[PBEsol] Ir self-diffusion along the coincidence interface of Ir(111) with β-Si3N4(0001), 25:3 lattice match, 30° rotation, strains of 3.2% and 3.2% in Si3N4 (remark: the same calculation in r2SCAN missed its lab check; an idealized interface): diffusion barrier of the Ir vacancy along [-101] = 2.78 eV, diffusion barrier of the Ir vacancy along [1-21] = 2.78 eV, Ir SIA migration energy along [-101] = 4.19 eV, Ir SIA migration energy along [1-21] = 4.19 eV